DFT results

- ordered NbAs0.25P0.75 in #9, substitutional selenium impurity at the phosphorus site (SeP) (site 2 of 3), on 1 of 12 sublattice sites: PET-OMat-S (machine-learned potential) energy of substitution 0.5 eV
- La3BePS4 in P-43m, Ag replacing Be, 1 of 4 replaced: GGA-PBEsol energy of substitution 2.7 eV
- Na2Mn3O7 in P-1, H substituting for O (site 5 of 7), 1 in 14: GGA-PBEsol energy of substitution 3.6 eV
- rock-salt lead monotelluride, substitutional antimony impurity at the tellurium site (SbTe), on 1 of 16 sublattice sites: GGA-PBEsol (remark: doubtful) energy of substitution 1.2 eV
- In2PTe in #166, substitutional chlorine impurity at the phosphorus site (ClP), on 1 of 7 sublattice sites: PET-OMAD-S (machine-learned potential) energy of substitution -1.2 eV
- Ba2O6SnTi in #225, substitutional nickel impurity at the tin site (NiSn), on 1 of 4 sublattice sites: GGA-PBE energy of substitution 4.2 eV
- Pb6S3SeTe2 in P2/m, Ag substituting for Pb (next to 4 S and 2 Te), 1 in 12: r²SCAN (remark: doubtful: it includes the strain energy of another functional's geometry) energy of substitution 1.4 eV
- Cd2CuGaSe4 in #121, substitutional zinc impurity at the gallium site (ZnGa), on 1 of 4 sublattice sites: MACE-MPA-0 (machine-learned potential) energy of substitution 0.0 eV
- ordered In0.5Ga0.5P in #8, substitutional selenium impurity at the phosphorus site (SeP) (site 2 of 6), on 1 of 18 sublattice sites: GGA-PBEsol energy of substitution 0.6 eV
- AlCu in #194, substitutional manganese impurity at the copper site (MnCu), on 1 of 18 sublattice sites: GGA-PBEsol energy of substitution -0.2 eV
- Hg2SeTe in P3m1, Al substituting for Hg (next to 3 Se and 1 Te), 1 in 18: GGA-PBEsol energy of substitution -0.6 eV
- ordered Li3Cd0.5Zn0.5 in #166, substitutional copper impurity at the lithium site (CuLi) (next to 1 Cd, 10 Li and 3 Zn), on 1 of 24 sublattice sites: PET-OMat-S (machine-learned potential) energy of substitution 0.0 eV
- As3RbZn4 in #123, substitutional cesium impurity at the rubidium site (CsRb), on 1 of 4 sublattice sites: TPSS (remark: doubtful: it includes the strain energy of another functional's geometry) energy of substitution -0.1 eV
- Sr in Fm-3m, Ca substituting for Sr, 1 in 27: PET-OMat-S+D3(BJ) (machine-learned potential) energy of substitution 0.1 eV
- ordered Si0.5Ge0.5 in #4, substitutional gallium impurity at the silicon site (GaSi) (site 7 of 8), on 1 of 16 sublattice sites: GGA-PBE energy of substitution 0.3 eV
- AuLi3 in #225, substitutional magnesium impurity at the lithium site (MgLi) (next to 8 Li), on 1 of 24 sublattice sites: GGA-PBEsol (remark: doubtful) energy of substitution -0.1 eV
- ordered AlSe0.25S0.75 in #156, substitutional phosphorus impurity at the selenium site (PSe), on 1 of 4 sublattice sites: SevenNet-0 (machine-learned potential) (remark: doubtful: it includes the strain energy of another functional's geometry) energy of substitution 1.5 eV
- ordered Ge0.3Si0.7 in #8, substitutional aluminum impurity at the silicon site (AlSi) (site 6 of 7), on 1 of 21 sublattice sites: AM05 (remark: doubtful: it includes the strain energy of another functional's geometry) energy of substitution 0.9 eV
- ordered Ga0.75Al0.25N in #156, substitutional germanium impurity at the aluminum site (GeAl), on 1 of 4 sublattice sites: GGA-PBE (remark: doubtful: it includes the strain energy of another functional's geometry) energy of substitution 4.2 eV
- CGe5Si6 in #8, substitutional aluminum impurity at the silicon site (AlSi) (site 3 of 6), on 1 of 18 sublattice sites: GGA-PBEsol (remark: doubtful: it includes the strain energy of another functional's geometry) energy of substitution 0.3 eV
- Ga3Li in #221, substitutional hafnium impurity at the lithium site (HfLi), on 1 of 8 sublattice sites: MS2 (remark: doubtful: it includes the strain energy of another functional's geometry) energy of substitution -0.8 eV
- zinc-blende GeC in F-43m, P substituting for Ge, 1 in 16: PET-OMat-S (machine-learned potential) energy of substitution -0.2 eV
- 3C-carborundum in #216, substitutional nitrogen impurity at the carbon site (NC), on 1 of 27 sublattice sites: GGA-PBEsol energy of substitution -1.0 eV
- Al4PAs3 in R3m, Ga substituting for Al (site 1 of 4), under +3% of biaxial strain in the (0001) plane ({111} on the underlying cubic axes), 1 in 16: PET-OMat-S (machine-learned potential) energy of substitution 0.4 eV
- Al3Lu in #194, substitutional lead impurity at the aluminum site (PbAl), on 1 of 18 sublattice sites: PET-OMat-S (machine-learned potential) energy of substitution 1.1 eV
- BMgO3Rb in #194, substitutional germanium impurity at the boron site (GeB), on 1 of 6 sublattice sites: GGA-PBEsol energy of substitution 4.0 eV
- GeSiW in #107, substitutional aluminum impurity at the germanium site (AlGe), on 1 of 9 sublattice sites: rev-vdW-DF2 (remark: doubtful: it includes the strain energy of another functional's geometry) energy of substitution -0.9 eV
- ordered Cd0.5Zn0.5Se in #156, substitutional tellurium impurity at the selenium site (TeSe) (next to 3 Cd and 1 Zn), on 1 of 18 sublattice sites: PBE+D3(BJ) (remark: doubtful: it includes the strain energy of another functional's geometry) energy of substitution 0.7 eV
- CNNbTa in #6, substitutional zirconium impurity at the niobium site (ZrNb) (site 3 of 3), on 1 of 6 sublattice sites: GGA-PBEsol energy of substitution -1.3 eV
- Ge3SiSn2 in #156, substitutional antimony impurity at the tin site (SbSn) (next to 4 Sn), on 1 of 12 sublattice sites: MACE-MPA-0 (machine-learned potential) energy of substitution 0.1 eV
- Sc3InGa2N6 in Cm, O substituting for N (next to 1 Ga and 5 Sc), 1 in 12: r²SCAN energy of substitution -2.2 eV
- B2 RuZr, substitutional manganese impurity at the zirconium site (MnZr), on 1 of 16 sublattice sites: GGA-PBE energy of substitution 1.4 eV